Computed values

We ran r2SCAN on a Ga atom (bonded to 4 O; 3.23 Å from the defect) at interstitial H (charge -1; as H on metal; nearest metals In at 1.8 Å, Zn at 2.0 Å, Ga at 2.9 Å, Ga at 3.0 Å and Ga at 3.2 Å) in amorphous InGaZnO4 (a-InGaZnO4) (remark: such values missed their lab check; a learned potential made the glass; usually not the lowest form at this charge; includes a lasting rearrangement of the glass) and found that its nuclear quadrupole coupling constant C_Q of ⁷¹Ga is 14.8 MHz and its electric-field-gradient (EFG) asymmetry η is 0.26.